According to HSE06, an iridium-for-molybdenum substitution in 3R-molybdenum disulphide has a nearest-neighbour Ir–S distance, charge state -2 of 2.28 angstrom and a displacement of Ir from the lattice site in charge state -2 of 0.68 angstrom. At the r2SCAN level, a defect pair of a sodium interstitial and carbon on a lattice site in silicon (net magnetization 0 μB (q = +1), 1 μB (q = 0)) (remark: a lower electronic state was found; one charge is never the lowest (negative U); the pair isn't bound at some charges; one vibration describes it poorly; such barriers missed their lab check, and real ones can be far lower) shows a classical barrier for hole capture at charge state 0 (configuration-coordinate diagram) of 0.12 eV. At the PBEsol ΔSCF on r²SCAN+rVV10 geometries level, a C atom (bonded to 2 H, O and C) of intact adsorbed EtOH on chlorinated rutile TiO2(110), with 2.6 terminal Cl and 2.6 bridging Cl per nm² (surface concentration Γ = 0.87 nm⁻²) (remark: its lab check passed, but had no case like this) shows a BE(C 1s) relative to E_vac of the surface prior to adsorption (single-line experimental calibration) of 292.41 eV. At the r²SCAN+rVV10 level, the etch step (*N)SiF3 + HF(g) + MeOH(g) → *NH + CH3OH(g) + SiF4(g) (HF breaking the last Si-N back bond, with MeOH as the proton's relay; once the site has reacted with 2 HF; the site also has a dative bond) on β-Si₃N₄(0001) with NH₂ and NH coverages of 6.0 and 6.0 nm⁻² (1.50 nm² surface cell) (remark: the reference surface relaxed to a lower form) shows a change in supercell dipole along the outward surface normal, from the pre-reaction surface to the post-reaction surface free of gaseous products of 0.57 e Å. According to HSE06+rVV10 on r²SCAN+rVV10 geometries, one scandium atom on free-standing monolayer 1H-MoTe₂ with oxygen in place of one tellurium of the upper face (remark: the same calculation in r2SCAN+rVV10 missed its lab check; the highest hop lies on one face, not in the crossing) has a transition-state energy relative to the isolated atom, for passage through the sheet of -1.36 eV and an ETS for penetration vs. adatom on the pristine sheet of 0.22 eV. According to PBEsol, the [11̄2]-oriented step edge on the (110) face of iridium (space group Fm3̄m, no. 225) (non-reconstructed (5 3 1̄) vicinal slab, 1 ML step height, 4.4 Å terrace width) (remark: rough, as it depends on the slab's thickness; such dipoles came out smaller than the few measured ones) has a step-edge dipole p_step per unit cell along the step (positive if the work function drops) of -0.052 D. According to LDA, B1-phase GaN with Be occupying 12.5% and Ge occupying 12.5% of cation sites (fully relaxed, single Ga₃₆Be₆Ge₆N₄₈ SQS) (remark: the same calculation in r2SCAN+rVV10 missed its lab check) has a relative energy with respect to the wurtzite phase of 836.5 meV per formula unit. According to r²SCAN+rVV10, the reaction H2O(g) → OH* + H* (dissociative adsorption) at the two atoms of one dimer (bare C and bare C) on otherwise H-covered diamond(001)-2×1 (1.01 nm² surface cell) (remark: not checked against measurements) has an energy of adsorption before reaction, with negative values for bound states of -0.34 eV and an energy of reaction, from isolated reactants to product of -3.03 eV. According to DD-r²SCAN, a defect pair of a sulfur-for-oxygen substitution and a phosphorus-for-silicon substitution in α-quartz silicon dioxide (space group P3₂21, no. 154) (ground-state configuration in each charge state) (remark: not checked against measurements) has an Ω_rel for q = -1 with EF at the valence-band maximum of 38.8 Å³, a relaxation volume at charge -1, Fermi level at the bottom of the conduction band of 18.1 Å³, a dΔE_f/dε for (001) in-plane biaxial strain (positive in tension), q = -1, εF = 0 at the VBM of -138 meV/%, a minimum ∂E_form/∂ε over orientations, uniaxial tension along [100] with lateral relaxation, charge state -1, Fermi level at Ev of -79 meV/% and a strain coefficient of the formation energy (tension positive) for uniaxial loading along [100] with free lateral relaxation, most positive over orientations, charge -1, Fermi level at EV of -49 meV/%. According to r2SCAN, tungsten carbide (space group P6̄m2, no. 187) (WC-type crystal, [21̄1̄0] compressive loading, cell otherwise free to relax) has an E_strain at 0.8% compressive strain of 1.4 meV atom⁻¹, an E_strain at 2% compressive strain of 8.9 meV atom⁻¹, an E_strain at 4% compressive strain of 37.7 meV atom⁻¹, an E_strain at 6% compressive strain of 89.6 meV atom⁻¹, an E_strain at 8% compressive strain of 168.5 meV atom⁻¹ and an E_strain at 10% compressive strain of 278.9 meV atom⁻¹. According to DD-PBE0 on r²SCAN geometries, an extra Rh atom in amorphous Ga2O3 (charge +1, Fermi level at mid-gap, mean over cells' lowest sites) (remark: not checked against measurements; a learned potential made the glass) has a solution energy relative to a free rhodium atom of -4.13 eV. According to r2SCAN, an In atom (bonded to 5 O; 3.90 Å from the defect) at interstitial H (charge +1; as a hydroxyl; nearest metals Zn at 2.3 Å, In at 2.6 Å, In at 2.7 Å, In at 2.8 Å and In at 3.0 Å) in amorphous indium zinc oxide with an atomic In:Zn ratio of 2:1 (remark: not checked against measurements; a learned potential made the glass; without the cell's charged background, about 0.2 eV higher per unit of positive charge; with the core hole its sign may differ) has an In 1s XPS binding energy shift (initial-state approximation) referenced to the mean of all In sites in the defect-free film of 0.23 eV and an In 1s binding energy shift without final-state effects, relative to the same atom in the absence of the defect of 0.08 eV. According to r²SCAN ΔSCF, an O atom (of a hydroxyl; neighbours Ga at 1.89 Å (which has 4 O), In at 2.16 Å (5 O), In at 2.61 Å (6 O); H at 1.040 Å; 1.04 Å from the defect) at interstitial H (charge +1; as a hydroxyl; nearest metals Ga at 2.4 Å, Ga at 2.7 Å, In at 2.8 Å, In at 2.8 Å and In at 2.8 Å) in amorphous indium gallium oxide with an atomic In:Ga ratio of 1:1 (remark: a learned potential made the glass; without the cell's charged background, about 0.2 eV higher per unit of positive charge) has a XPS chemical shift ΔEb of the O 1s level relative to its mean in the defect-free film of 1.57 eV. According to RPBE + defect scattering theory, interstitial N next to a vacancy of Ti in Al3Ti (space group I4/mmm) (D022 structure) (remark: not checked against measurements) has a direction-averaged residual resistivity per atomic percent in the dilute limit of 34.5 μΩ cm per at.%. According to r²SCAN+rVV10, the band of the C-O stretch of O bonded to C and Ru (mixed with the C-C stretch of CH bonded to two C and Ru; the lower in wavenumber of 2 such; one mode per cell) at the reacting site after the step Cu(acac)2 → Cu(acac)* + acac* on uncovered (0001) face of ruthenium (cell area 1.0 nm²) (remark: such values missed their lab check in r2SCAN+rVV10; the product may have lower forms) has a harmonic vibrational frequency of 1292 cm⁻¹ and a harmonic wavenumber ν̃ of the deuterated analogue (D instead of H) of 1287 cm⁻¹. At the HISS level, an O vacancy with 2 N in place of 2 O beside it near the interface of HfO2 on Si(001) (a-HfO₂ region, 0.3 Å from interface 1 (top face of Si(001) facing HfO₂)) (remark: one site in one model; one charge is only metastable; the defect moves or rebonds away from this site; includes a wider rearrangement of the stack; its rebonding leaves an atom further out short of a bond; the same calculation in HSE06 missed its lab check) shows a 0/-1 trap level above the silicon valence band edge of 3.53 eV and a 0/-2 trap level above the silicon valence band edge of 2.37 eV. At the LAK on r²SCAN geometries level, a Ga atom (bonded to 4 O; 3.75 Å from the defect) at interstitial H (charge -1; as H on metal; nearest metals Ga at 1.6 Å, Ga at 2.9 Å, In at 3.4 Å, In at 3.4 Å and Ga at 3.5 Å) in amorphous indium gallium oxide with an atomic In:Ga ratio of 1:5 (remark: such values missed their lab check; a learned potential made the glass; usually not the lowest form at this charge) shows a ⁷¹Ga QCC (C_Q) of -14.8 MHz. At the r2SCAN level, decohesion at a (111) layer of manganese atoms substituting for rhodium in rhodium metal (space group Fm3̄m, no. 225) (Mn areal density 4.0 nm⁻², i.e. 1 per 4 in-plane primitive cells, uncharged cell, interlayer spacing 2.19 Å at the cut) (remark: r2SCAN probably overstates the clean faces' magnetism) shows an unrelaxed cleavage energy at full separation of 4.492 J m⁻². At the PBEsol ΔSCF on r²SCAN+rVV10 geometries level, a surface O atom (bonded to 2 La, and to Al of the adsorbate; accepting an H bond from O; 0.4 Å below the adsorbate-free surface's top heavy atom) beside the adsorbed product of the step O-H* + O-AlMe2* → (O)2AlMe* + CH4 (earlier: AlMe3 monomer binds at O-H and loses Me as CH4) on hydroxylated hexagonal La2O3(0001), with 10.0 OH per nm² (coverage 0.83 per nm²) (remark: its lab check passed, but had no case like this; one of several forms of this termination; the surface is metastable, as it has a lower form; the substrate's O line converged slowly; the product may have lower forms; a little less sure, as it converged slowly) shows an O 1s CLS relative to the substrate component of 0.43 eV. According to LAK on r²SCAN geometries, a Ga atom (neighbours O at 1.85, 1.89, 1.92, 1.93 and 2.14 Å; nearest metal Ga at 2.90 Å; 6.91 Å from the defect) at an O vacancy holding one H (charge 0; as H on metal; the missing O was bonded to 2 Ga and 1 Zn; nearest metals Ga at 1.6 Å, Zn at 2.1 Å, Ga at 2.8 Å, Ga at 3.1 Å and Ga at 3.2 Å) in amorphous gallium zinc oxide with an atomic Ga:Zn ratio of 5:1 (remark: a learned potential made the glass; this form is never the stable one in HSE06) has a s-projected atomic spin population (PAW sphere) of 0.005 electrons, a p-orbital spin population in the atom's PAW sphere of 0.004 electrons and a d contribution to the atomic spin moment inside the PAW sphere of 0.001 electrons. At the PBEsol level, polar orthorhombic (Pca21) ZrO2 with Sc on 12.5% of the cation sites and compensating vacancies on 3.12% of the O sites ((001) film at -2% biaxial strain, one quasi-random Zr28Sc4O62 cell) (remark: not checked against measurements; the polar phase is strongly distorted) shows an orientationally averaged ε∞ of 5.41. At the rev-vdW-DF2 level, H in place of one Si atom 5.6 Å below the Si-terminated ZrSi2(021) surface (axes c < a < b, H sits at the side of the vacancy, whose formation is included) shows a H z-coordinate relative to the top atoms of the clean slab (positive towards vacuum) of -5.58 angstrom, a H displacement from the ideal lattice site of 1.20 angstrom, a distance between H and the closest Zr atom of 2.10 angstrom, a distance between H and the closest Si atom of 2.47 angstrom, a net Bader charge of H of -0.51 e and a maximum host-atom displacement of 0.27 angstrom. At the r²SCAN with a full core hole level, an O atom (neighbours Ga at 1.89 Å (which has 5 O), Zn at 2.10 Å (5 O), In at 2.16 Å (5 O), In at 2.37 Å (6 O)) in a-InGaZnO (In:Ga:Zn = 2:1:1) (pristine structure from quench run 5, 1 eV line broadening, absolute energy scale set by the measured peak of ZnO) (remark: not checked against measurements; a learned potential made the glass) shows an O K-edge absorption cross section at the 1st of 3 peaks of 0.89 Mb, an O K-edge XAS intensity at the top of peak 2 of 3 (as a cross section) of 0.85 Mb and a photoabsorption cross-section σ at the 3rd of 3 O K-edge peaks of 0.75 Mb. At the RPBE//r²SCAN+rVV10 level, the reaction Hf* + 4 F* + 3 NH3(g) → Hf vacancy + HfF(NH2)3(g) + 3 HF(g) at a top Hf atom (originally bonded to 6 F; already out on the surface, 6.3 Å from its lattice site) on fluorinated monoclinic HfO₂(1̄11) surface at a F coverage of 18.3 nm⁻² (rebuilt surface, 1.31 nm² simulation cell) (remark: r2SCAN+rVV10 missed its lab check on which materials etch; the surface has many rebuilt forms, and lower ones may exist; the surface is metastable, as it has a lower form) shows a net reaction energy per atom removed of 4.57 eV. According to HSE06, a defect pair of a magnesium-for-boron substitution and a carbon-for-boron substitution in h-boron nitride (at the measured lattice, charge +1, spin 1/2, about C1 symmetry, nucleus: Mg with 4 N at 1.94 to 2.14 Å, part of the defect, 1.97 Å from the atom with the most spin) has a ²⁵Mg nuclear quadrupole coupling constant of -8.82 MHz, a quadrupole asymmetry parameter of 0.77, an integrated spin magnetization in the atom's Voronoi volume of 0.001 electrons, a s-projected spin magnetization within the atom's PAW sphere of -0.004 electrons and an integrated d spin density inside the atomic PAW sphere of 0.004 electrons. At the HISS level, a Ge dangling bond (backed by two Si and one Ge) with added OH near the interface of SiO2 on relaxed Si0.5Ge0.5(001) (located in Si₀.₅Ge₀.₅, interface 1 at a distance of 0.9 Å) (remark: one site in one model; the site was built around H, so may be tight; a lower structure may be missing; not checked against measurements) shows an OH binding energy (positive = bound) vs. the free radical, charge state 0 before and after of 3.93 eV, a binding energy relative to the gas-phase OH radical (positive when bound), Fermi energy at the VBM of Si₀.₅Ge₀.₅ of 3.93 eV, a passivation energy relative to a free OH radical (positive for binding), mid-gap Fermi level in Si₀.₅Ge₀.₅ of 3.93 eV and an Eb(OH) relative to the isolated OH radical, Eb > 0 if bound, EF = EC of Si₀.₅Ge₀.₅ of 3.34 eV. At the HSE06 ΔSCF on r²SCAN+rVV10 geometries level, a surface Mg atom (bonded to 5 O, and to O of the adsorbate; 0.1 Å above the adsorbate-free surface's top heavy atom) beside intact adsorbed hexafluoroacetylacetone (enol) on bare, unpassivated (100) MgO (surface concentration Γ = 0.71 nm⁻²) (remark: its lab check passed, but had no case like this; its calibration, in a metal, may not carry over; at best metastable, as a reacted form is lower; a bond of the surface opens) shows a BE(Mg 2p3/2) relative to E_vac of the surface prior to adsorption (single-line experimental calibration) of 53.81 eV. At the harmonic transition-state theory on r²SCAN+rVV10//rev-vdW-DF2 level, SiI₃OCH(CH₃)₂* → CH₃CH(CH₃)O* + SiI₃* on the Si-terminated C49-TiSi₂(021) surface (a < c < b) (remark: the same calculation in rev-vdW-DF2 missed its lab check on barriers; only an estimate, as no saddle converged; further bonds break past the saddle) shows a log₁₀ of the forward rate constant kf (s⁻¹) at 200 °C of 9.1, a log₁₀ of the forward rate constant kf (s⁻¹) at 300 °C of 9.5, a log₁₀ of the forward rate constant kf (s⁻¹) at 400 °C of 9.8 and a base-10 logarithm of the reactive sticking coefficient at 300 °C of -2.8. At the r²SCAN+rVV10//rev-vdW-DF2 level, the reaction AlCpCl* → Al(Cp)* + Cl* on Al-terminated D023-ZrAl3(110) (remark: this method puts whole depositions too far uphill) shows a reaction energy for separately adsorbed reactants and products of -0.09 eV. At the r²SCAN-D4//ωB97X-D3(BJ) level, gas-phase ligand exchange between SiF₄ and SiH₂Cl₂ to form SiHF₃ and SiHCl₂F (remark: not checked against measurements) shows a ΔHr(T = 298 K) of 0.4 kJ/mol. At the HSE06 level, an As vacancy with added 2 H near the interface of Al2O3 on As-terminated In0.5Ga0.5As(001) (1.1 Å into the In0.5Ga0.5As from interface 1, the upper As-terminated (001) face of In0.5Ga0.5As against Al2O3) (remark: one site in one model; the passivant doesn't stay bonded at the defect; its depth differs with its charge; not checked against measurements) shows a total detachment energy of 2 H to free atoms at unchanged charge state +3 of 3.74 eV and a total detachment energy of 2 H to free atoms at unchanged charge state +2 of 3.88 eV. At the optB88-vdW//rev-vdW-DF2 level, MoF₆ adsorbed on (112)-oriented, Si-terminated tetragonal MoSi₂ after prior adsorption of 6.5 Cl atoms/nm² (surface cell area 1.24 nm²) (remark: the same calculation in rev-vdW-DF2 missed its lab check on clean surfaces; the surface itself rearranges; the layer rearranges into a higher form than its reference, and a lower one may exist; may include a further rebuilding of the surface) shows an adsorption energy E_ads (negative = bound) of -1.18 eV.